| crystal | symmetry | system | method | remark | result |
|---|---|---|---|---|---|
| LaBa₄O₅(100) surface | I4, #79 | 12.8 Å film | r2SCAN | - | electronic density of states near the Fermi level (within about 0.2 eV) 0.266 states/eV per atom |
| Pd₄Rh₂La₂B | P4/mmm, #123 | indium-for-palladium substitution (In(Pd)) (13-fold site), 1 in 16 | PET-OMat-S (machine-learned potential) | - | substitutional energy 1.22 eV |
| AlCsTe₂(100) surface | I4/mcm, #140 | 4.5 Å film | LAK | - | calculated direct band gap 2.699 eV |
| CoIr₃ | C2/m, #12 | gold-for-iridium substitution (Au(Ir)) (next to 3 Co and 9 Ir), 1 in 27 | PBEsol | - | electronic density of states near the Fermi level (within about 0.4 eV) 1.073 states/eV per atom; spin polarization near the Fermi level -12.38 %; total magnetization of the cell 13.93 μ_B; largest local spin magnetic moment μ_spin 1.579 μ_B |
| RbCaH2F | P4/mmm | Cs substituting for Rb, 1 in 6 | HSE06 | doubtful: it includes the strain energy of another functional's geometry | substitutional energy -0.04 eV |
| AgS₂ | Cc, #9 | arsenic-for-sulfur substitution (As(S)) (site 4 of 4), 1 in 24 | GAM | doubtful: it includes the strain energy of another functional's geometry | substitutional energy 1.30 eV |
| WZn₂MgO₆ | R3, #146 | copper-for-zinc substitution (Cu(Zn)) (3-fold site), 1 in 8 | optB86b-vdW | doubtful: it includes the strain energy of another functional's geometry | substitutional energy 2.47 eV |
| MoTaN | P4/nmm, #129 | indium-for-molybdenum substitution (In(Mo)), 1 in 8 | HSE06 | doubtful: it includes the strain energy of another functional's geometry | substitutional energy 2.79 eV |
| Bi₂Zn₂Ba(101̄1) surface | P3̄m1, #164 | 3.6 Å film | r2SCAN | - | mean nearest-neighbour distance 2.907 Å; geometric slab thickness excluding atomic radii 1.040 Å; shortest interatomic contact 2.757 Å |
| Mo₃TaS₄Se₄ | P1, #1 | arsenic-for-selenium substitution (As(Se)) (site 3 of 4), 1 in 8 | BEEF-vdW | doubtful: it includes the strain energy of another functional's geometry | substitutional energy 1.44 eV |
| Fe2CoPd9 | P4/mmm | Zn substituting for Co, 1 in 4 | r2SCAN | - | volumetric strain based on volume per atom 0.043 % |
| Ba₂CN₂BrI | Cm, #8 | - | GW (G₀W₀@r2SCAN) | - | calculated widest DOS gap near the Fermi level EF 5.531 eV; calculated gap between the highest occupied and lowest unoccupied levels 5.531 eV |
| ZnNaRbS₂ | C2/c, #15 | - | PBEsol | - | calculated E_gap 2.32 eV |
| SnTe₃(100) surface | P4/nmm, #129 | 11.0 Å film | r2SCAN+SOC | doubtful | electronic density of states near the Fermi level (within about 0.2 eV) 0.325 states/eV per atom |
| SrLa2 | P-3m1 | - | vdW-DF-C09 | - | electronic density of states near the Fermi level (within about 0.2 eV) 1.512 states/eV per atom; mean Fermi velocity ⟨vF⟩ 2.152 10⁵ m/s; Voigt–Reuss–Hill shear modulus 10.52 GPa; Hill-averaged Young's modulus 27.43 GPa; elastic stiffness coefficient c11 46.45 GPa; elastic stiffness coefficient c12 19.01 GPa |
| Zn₂CdMg₂Se₅ | I4̄m2, #119 | neutral vacant selenium site (Va(Se)) (next to 2 Cd and 2 Zn), 30-atom cell | r2SCAN | - | mean radial shift ⟨Δr⟩ of the defect's first neighbours (negative if inward) -0.284 Å; maximum atomic displacement in the host lattice 0.763 Å |
| BiSb5Se2Te7 | P3m1 | P substituting for Se (3-fold site), 1 in 6 | r2SCAN+D3(BJ) | doubtful | substitutional energy 1.20 eV |
| BaMgO2 | P4/nmm | (100) surface, 11.8 Å film | HSE06 | - | γ_surf 0.90 J m-2 |
| Al₄Cr₂Zr | I4/mmm, #139 | - | r2SCAN-L | - | electronic density of states near the Fermi level (within about 0.2 eV) 0.759 states/eV per atom |
| LaBiO2I2 | P4mm | - | HSE06+D3 | - | median optical excitation energy 6.670 eV |
| Ge2Sn4S4TeSe | Cm | - | r2SCAN | - | theoretical density 4.953 g/cc; mean nearest-neighbour distance 2.634 Å; lattice parameter along the a axis 6.016 Å; cell length b 17.99 Å; cell parameter along the c axis 11.84 Å; β angle of the conventional unit cell 91.67 degrees |
| β-ZnC₂O₄ | - | silver-for-zinc substitution (Ag(Zn)), 1 in 4 | r2SCAN+rVV10 | - | substitutional energy 3.58 eV |
| Ca2Cu2Ga | C2/c | - | r2SCAN+D3(BJ) | - | electronic density of states near the Fermi level (within about 0.2 eV) 0.535 states/eV per atom |
| Rh | - | film, in (0001) orientation,, about 13 Å thick, with Ni for the outermost Rh | LDA | - | net magnetic moment μ 0.29 μ_B/atom |